[r²SCAN] Au4Cu5Zn [C2/m], (010) surface, 5.8 Å film: density of states within about 0.2 eV of the Fermi level = 0.327 states/eV per atom